Formula & Case & Theory & Remark & Excess normal force per unit width per face along the 7.16 Å cell edge (positive in tension) [N/m] & Surface excess stress per side of the slab, at right angles to the 7.16 Å cell axis (negative if compressive) [N/m] & Unsigned excess shear stress τ per film face along the cell's 7.16 Å side [N/m] \\
\hline
unsupported c-HfO$_2$(111) film (P$\bar{4}$3m, 5 cation layers) & exchange of one O for 2 F on both faces, 2 per face per 44 Å² cell & r2SCAN+rVV10 & not checked against measurements; the film left that phase as it relaxed, and what it became depends on the search & -3.35 & 3.80 & 3.14 \\